Simulation summary

## AlNi [#12], (001) in-plane biaxial strain of +3%
LDA results
calculated band gap: 0.0 eV
measured: unstrained AlNi (CsCl structure, Pm-3m): band gap = 0 eV (metallic, no gap)

## As2Te3 [#167]
TASK results
calculated band gap: 0.0 eV
measured: As2Te3 (amorphous): optical gap = 0.83 eV (300 K, liquid quenched)

## Ca4Al4P4CN3 [#107]
HSE06 results
calculated band gap: 0.0 eV

## SnY4S7 [#164], pressure: 1 GPa
HSE06 results
calculated band gap: 2.0 eV

## Au3Cu [#44]
HSE12s results
calculated band gap: 0.0 eV
measured: Au3Cu (ordered L1_2, Pm-3m): band gap = 0 eV (metallic, no gap)

## Pt2PbSi2 [#194]
HSE06 results
calculated band gap: 0.0 eV

## Ta3Ru4Zn [#166], using the V3Ru4Zn cell parameters
HSE06 results
calculated band gap: 0.0 eV

## HfMnPd6 [#123]
HSE12s results
calculated band gap: 0.0 eV